Cu3Ag2Pt(110) surface (space group Pmmm), 6.6 Å film; r2SCAN; specific surface energy: 1.2 J/m²
FePd3Cu (space group Cmcm), (100) surface, 3.9 Å film; LDA+SOC (remark: doubtful: it includes the strain energy of another functional's geometry); specific surface energy: 2.1 J/m²
CdTlAsBr6(11-20) surface (space group P312), 3.5 Å film; PBEsol; specific surface energy: 0.1 J/m²
Pt5Cr(110) surface (space group P4/mmm), 5.7 Å film; r2SCAN (remark: doubtful); specific surface energy: 2.1 J/m²